Calculated properties

According to r2SCAN+U, LiCrV(P2O7)2 [P1] has a per-atom electron population of the occupied O(2p) states of 5.0 and a centre of gravity of the occupied O 2p states with respect to the top of the valence band of -3.92 eV.
According to DFT-r2SCAN, Pt3Ag [R-3m] has a per-atom electron population of the occupied Pt(5d) states of 9.0, a barycentre of the filled part of the Pt 5d band referenced to the Fermi energy of -3.16 eV, a per-atom electron population of the occupied Ag(4d) states of 9.8 and a barycentre of the filled part of the Ag 4d band referenced to the Fermi energy of -4.50 eV.
According to r2SCAN+U, RbCe2Br6 [C2/c] has a per-atom electron population of the occupied Rb(4p) states of 6.0, a centre of gravity of the occupied Rb 4p states with respect to the top of the valence band of -13.21 eV, a per-atom electron population of the occupied Ce(5d) states of 1.2, a centre of gravity of the occupied Ce 5d states with respect to the top of the valence band of -5.50 eV, a per-atom electron population of the occupied Ce(4f) states of 1.5 and a centre of gravity of the occupied Ce 4f states with respect to the top of the valence band of -0.85 eV.
According to DFT-r2SCAN, Rh4Ge3Sb [Pm] has a per-atom electron population of the occupied Rh(4d) states of 8.4, a barycentre of the filled part of the Rh 4d band referenced to the Fermi energy of -2.67 eV, a per-atom electron population of the occupied Ge(4s) states of 1.4, a barycentre of the filled part of the Ge 4s band referenced to the Fermi energy of -8.88 eV, a per-atom electron population of the occupied Ge(4p) states of 2.6 and a barycentre of the filled part of the Ge 4p band referenced to the Fermi energy of -3.60 eV.
At the r2SCAN+rVV10 level, C15H11Br2MnN3 [C2/c] shows a per-atom electron population of the occupied Mn(3d) states of 5.2, a centre of gravity of the occupied Mn 3d states with respect to the top of the valence band of -2.13 eV, a per-atom electron population of the occupied C(2p) states of 2.6, a centre of gravity of the occupied C 2p states with respect to the top of the valence band of -5.94 eV, a per-atom electron population of the occupied N(2p) states of 3.4 and a centre of gravity of the occupied N 2p states with respect to the top of the valence band of -5.31 eV.
At the DFT-r2SCAN level, Nd3Pd6Sb5 [Pmmn] shows a per-atom electron population of the occupied Nd(5d) states of 2.2, a barycentre of the filled part of the Nd 5d band referenced to the Fermi energy of -2.47 eV, a per-atom electron population of the occupied Pd(4d) states of 9.4, a barycentre of the filled part of the Pd 4d band referenced to the Fermi energy of -3.23 eV, a per-atom electron population of the occupied Sb(5s) states of 1.5 and a barycentre of the filled part of the Sb 5s band referenced to the Fermi energy of -9.98 eV.
According to DFT-r2SCAN, RhPd5 [P4/mmm] has a per-atom electron population of the occupied Rh(4d) states of 8.1, a barycentre of the filled part of the Rh 4d band referenced to the Fermi energy of -2.68 eV, a per-atom electron population of the occupied Pd(4d) states of 9.2 and a barycentre of the filled part of the Pd 4d band referenced to the Fermi energy of -2.69 eV.
At the r2SCAN+rVV10 level, Tl6Br3ClF2 [C2/m] shows a per-atom electron population of the occupied Tl(6s) states of 1.9, a centre of gravity of the occupied Tl 6s states with respect to the top of the valence band of -3.92 eV, a per-atom electron population of the occupied Tl(6p) states of 0.6, a centre of gravity of the occupied Tl 6p states with respect to the top of the valence band of -3.22 eV, a per-atom electron population of the occupied Br(4p) states of 5.3 and a centre of gravity of the occupied Br 4p states with respect to the top of the valence band of -2.12 eV.